Calculations on InAlGaN3 (space group Cm) with DFT-PBE yield an average nearest-neighbor distance around Ga (CN = 4) of 1.999 angstrom and an average nearest-neighbor distance around Al (CN = 4) of 1.929 angstrom. With DFT-PBEsol, we obtain for SnTiO4 (space group Pmmm) a K0 of 209 GPa. With DFT-PBE, we obtain for the (001) surface of Al2Si2O7 (space group C2/c) (13.2 Å film) an EA of 1.83 eV. With DFT-PBEsol, we obtain for a 2D sheet of Mo2NbReS8 a mean distance to the closest neighbouring atom of 2.388 angstrom, a geometric thickness (center to center of the outermost atoms) of 3.174 angstrom, a length of lattice vector a of 6.305 angstrom, a unit-cell parameter b of 10.92 angstrom, an average nearest-neighbor distance around Re (CN = 6) of 2.378 angstrom and an average nearest-neighbor distance around Nb (CN = 6) of 2.433 angstrom. Calculations on the (11-20) surface of GaAl3N4 (space group P3m1) (4.7 Å film) with DFT-PBE yield a specific surface energy of 2.14 J/m2. Calculations on the (11-20) surface plane of 2H-gallium phosphide (3.9 Å film) with DFT-PBE yield a specific surface energy of 0.53 J/m2. Measurements on GaP (zinc-blende, F-43m) find a surface energy of 1.9 J/m² ((110) face). With DFT-PBEsol, we obtain for a neutral In-on-Ga antisite in InGaNAs (space group P3m1) (36-atom cell) a near-Fermi-level density of states (DOS, window half-width ≈ 0.4 eV) of 0.302 states/eV per atom. With DFT-PBE, we obtain for ordered Sb2S1.5Te1.5 (space group C2/m) a calculated bandgap energy of 0.33 eV. With PBE+D3(BJ), we obtain for the point defect Mg(As) (next to 6 Te) in As2Te3 (arsenic telluride) (space group C2/m) (1 in 12) (remark: doubtful) a calculated width of the largest electronic gap close to EF of 0.301 eV. As measured, undoped As2Te3 (monoclinic, C2/m) has a band gap of 1.0 eV (0 K). With DFT-PBEsol, we obtain for the (100) surface plane of SrPd2Ge2 (space group I4/mmm) (4.4 Å film) a specific surface energy of 1.02 J/m2. Calculations on a film, in (110) orientation, of Cs2PtBr6 (cesium hexabromoplatinate) (about 8 Å thick, with F for the outermost Br) with DFT-HSE06 yield an EA of 3.90 eV. Calculations on Si (silicon) (space group C2/m) with HSE06@PBE yield a calculated smallest valence-to-conduction band gap at the same k-point of 1.067 eV. Measurements on Si (Fd-3m) find a smallest direct gap of 3.37 eV (0 K, at Gamma point). With RPBE, we obtain for the (11-20) surface plane of WCo (space group P-6m2) (4.0 Å film) a vacuum work function of 4.04 eV. With DFT-PBEsol, we obtain for Li substituting for Na in NaGaH4 (space group Cmcm) (1 in 6) a length of lattice vector a of 6.837 angstrom, a unit-cell parameter b of 6.184 angstrom, a length of lattice vector c of 6.968 angstrom, a mean distance between the dopant and its 8 nearest neighbours of 2.293 angstrom and a volume change per atom of -3.454 %. With rev-vdW-DF2, we obtain for the (010) surface of PdNiGe2 (space group P21/m) (7.0 Å film) (remark: doubtful: it includes the strain energy of another functional's geometry) a specific surface energy of 1.51 J/m2. Calculations on the point defect Zn(Al) (next to 4 Al, 2 Cu and 6 Ti) in Ti2CuAl3 (space group Cm) (5.56% Zn) with DFT-PBE yield a length of lattice vector a of 9.068 angstrom, a unit-cell parameter b of 3.850 angstrom, a length of lattice vector c of 5.631 angstrom, a mean distance between the dopant and its 12 nearest neighbours of 2.792 angstrom and a volume change per atom of -0.153 %. With DFT-PBEsol, we obtain for the (010) surface of VGeSn (space group Fdd2) (9.0 Å film) a near-Fermi-level density of states (DOS, window half-width ≈ 0.2 eV) of 0.947 states/eV per atom, a spin polarization around the Fermi energy of 15.79 % and a maximum site-projected spin moment of 1.585 Bohr magnetons. With DFT-PBE, we obtain for the neutral point defect V(Te) in ordered CdSe0.5Te0.5 (space group R3m) (under -1.2% of biaxial strain in the (0001) plane ({111} on the underlying cubic axes), 28-atom cell) a mean outward displacement of first-shell atoms from the defect site of -0.374 angstrom and a largest displacement magnitude among host-lattice atoms of 0.770 angstrom. With optB88-vdW, we obtain for a 2D sheet of ScGe2SbSe5 (space group P3m1) (1 layer) (remark: doubtful) an ionization energy of 6.39 eV. With DFT-PBEsol, we obtain for the (010) surface plane of Fe5Ni (space group Cmmm) (3.9 Å film) a net magnetic moment μ of 2.34 μ_B/atom. With DFT-r2SCAN, we obtain for the point defect Cd(Al) (5-fold site) in Al2O3 (alumina) (space group R3m) (1 in 14) a calculated width of the largest electronic gap close to EF of 4.229 eV and a calculated ε(lowest unoccupied) − ε(highest occupied) of 0.000 eV. As measured, undoped Al2O3 (phase not stated) has a band gap of 8.8 eV (direct). With DFT-PBEsol, we obtain for the (100) surface plane of ZrSiO4 (zirconium silicate) (space group I-4m2) (3.7 Å film) an EA of 3.58 eV. With PET-OMat-S (machine-learned potential), we obtain for In2NbVO6 (space group R-3) (remark: doubtful: it relaxed to a cell whose proportions differ from the given one's by over 8%) a volume per atom of 12.9 Å³/atom. With r²SCAN+SOC, we obtain for CaZn2Sb2 (space group P-3m1) a near-Fermi-level density of states (DOS, window half-width ≈ 0.4 eV) of 0.036 states/eV per atom.